Computed values

1. aqueous cleavage of the Si-Si bond of SiH2(NH2)-SiH3 (a cluster model of silicon-rich nitride) by F⁻, extra explicit waters: 3, etchant: 1 M, mechanism: associative: PBE0-D3(BJ)/SMD//B3LYP-D4 (remark: this method missed its lab check) G_rel of the 3rd intermediate (adduct, T = 25 °C, zero at isolated reactants) 28.0 kJ mol⁻¹, Gibbs energy of the fourth transition state relative to the separated reactants (Si-Si breaks, 25 °C) 50.9 kJ/mol, relative Gibbs energy of intermediate 4 with respect to the separated reactants, with the bond broken and a new group attached to the center, at 25 °C 10.0 kJ mol⁻¹, Gibbs energy change from the isolated reactants to the fifth transition state (H transfer) at 25 °C 16.8 kJ mol⁻¹, ΔG of the product complex vs. separated reactants (25 °C) -58.5 kJ mol⁻¹